DFT results

When Mn2GaSi (I4/mmm, no. 139) is calculated with r2SCAN meta-GGA, the maximum local magnetic moment is 3.12 Bohr magnetons, the magnetization is 0.00 T, the magnitude of the spin polarization at the Fermi level is 0.00 % and the FM stabilisation energy against the most favourable competing order is -99 meV per magnetic atom. We ran r2SCAN meta-GGA on YCu3O3 (P2/c, no. 13) and found that its theoretical density is 5.72 g cm⁻³, its energy relative to competing phases is 48 meV/atom and its atomization energy per atom is 5.14 eV atom⁻¹. When VCr2C2 (Cmcm) (no spin) is calculated with r2SCAN meta-GGA, the compression modulus is 305 GPa. We ran r2SCAN meta-GGA on GaSi (P-1) and found that its cell volume per atom is 20.2 Å3/atom. When CoB2O4 (P1, no. 1) is calculated with r²SCAN+U, the cell volume per atom is 9.2 Å3/atom. When ZnSc2S4 (Imma, no. 74) is calculated with r2SCAN meta-GGA, the theoretical density is 3.39 g cm⁻³, the energy relative to competing phases is 143 meV/atom and the atomization energy per atom is 4.76 eV atom⁻¹. When CoRhGe (Pnma) is calculated with r2SCAN meta-GGA, the maximum local magnetic moment is 1.29 Bohr magnetons, the magnetization is 0.45 T, the magnitude of the spin polarization at the Fermi level is 66 % and the FM stabilisation energy against the most favourable competing order is 13 meV per magnetic atom. When GeSeS2 (R-3, no. 148) is calculated with HSE06 with spin-orbit coupling, the calculated electronic band gap is 2.67 eV. When CaY3H6 (R-3m, no. 166) is calculated with r2SCAN meta-GGA, the mass loss as H2 in the first decomposition step is 1.93 %. We ran r²SCAN+rVV10 on Sn2GeO4 (P42/mbc, no. 135) and found that its E_f is -1.61 eV atom⁻¹. When Sc2Fe3Co (P4332, no. 212) is calculated with r2SCAN meta-GGA, the magnetic moment is 1.12 Bohr magnetons per atom. We ran r²SCAN+U on Cu4FeTiO6 (Cm, no. 8) and found that its E(lowest collinear) − E(spin spiral) is 1.5 meV per magnetic atom, its turn angle per unit length of the magnetic spiral is 363 ° per nm, its spin-spiral period is 10 Å and its angular deviation δθ from collinearity for the nearest twisted spin pair in the magnetic spiral is 72 °. We ran r2SCAN meta-GGA on CaBe4CN2 (10-14) (R-3m, no. 166) and found that its VBM depth below vacuum is 2.81 eV. When ReFe6B3 (P63mc) is calculated with r2SCAN meta-GGA, the magnetic moment is 1.43 Bohr magnetons per atom. When Ca2FeGaO5 (Ima2, no. 46) is calculated with r2SCAN meta-GGA, the shear elastic modulus is 65 GPa and the Young modulus is 169 GPa. When MoSiO5 (P4/mnc) is calculated with r²SCAN+rVV10, the E_f is -2.46 eV atom⁻¹. When Sc3NbC2O2 (P4/mmm) is calculated with r2SCAN meta-GGA, the magnetic moment is 0.00 Bohr magnetons per atom. When CaAl2P2Te (R3m) is calculated with HSE06 hybrid DFT, the calculated electronic band gap is 0.62 eV. When FeIn2Se3S (P41, no. 76) is calculated with HSE06+D3, the E_f is -0.71 eV atom⁻¹. We ran r²SCAN+rVV10 on YNiTiS5 (P-1, no. 2) and found that its maximum local magnetic moment is 1.25 Bohr magnetons, its magnetization is 0.00 T and its FM stabilisation energy against the most favourable competing order is -21 meV per magnetic atom. When MnCH3PO3·H2O (Pnma, no. 62) is calculated with HSE06 hybrid DFT, the calculated minimum vertical gap between the valence and conduction bands is 5.20 eV. We ran r2SCAN meta-GGA on TiZnSn6 (Fm-3m, no. 225) and found that its magnetic moment is 0.00 Bohr magnetons per atom. When CrO3 (Ama2, no. 40) is calculated with r²SCAN+rVV10, the E_f is -1.66 eV atom⁻¹. Experimentally, CrO3 (Ama2) has a formation enthalpy of -139.3 kcal/mol (291 K). We ran r2SCAN meta-GGA on Mn2CuAl (C2/m, no. 12) and found that its magnetic moment is 0.00 Bohr magnetons per atom. When BiSc2AlTe5 (P63/mmc, no. 194) is calculated with r²SCAN+rVV10, the theoretical density is 5.78 g cm⁻³, the energy relative to competing phases is 313 meV/atom, the atomization energy per atom is 3.70 eV atom⁻¹ and the electronic density of states at the Fermi level N(E_F) is 0.43 per eV per atom. We ran r2SCAN meta-GGA on Co6Al19 (310) (C2/m, no. 12) (treated as non-magnetic) and found that its specific surface energy is 1.51 J m-2. We ran r2SCAN meta-GGA on Ge3WN4 (P3m1) and found that its E_f is -0.01 eV atom⁻¹. We ran r2SCAN meta-GGA on Li4Ba2Fe2Al2As5P (Pmm2) and found that its theoretical density is 4.49 g cm⁻³ and its atomization energy per atom is 3.63 eV atom⁻¹. When Sr2B (I4/mmm, no. 139) is calculated with r2SCAN meta-GGA (remark: the magnetic order is undecided), the magnetic moment is 0.09 Bohr magnetons per atom. When Ir2SiO7 (P2221, no. 17) is calculated with r²SCAN+rVV10, the E_f is -1.43 eV atom⁻¹. We ran r²SCAN+U+rVV10 on FeSb3O6 (Ia-3, no. 206) and found that its theoretical density is 6.06 g cm⁻³ and its energy relative to competing phases is 377 meV/atom. When CaCr2Bi2 (Pmma) is calculated with r2SCAN meta-GGA, the magnetic moment is 0.00 Bohr magnetons per atom.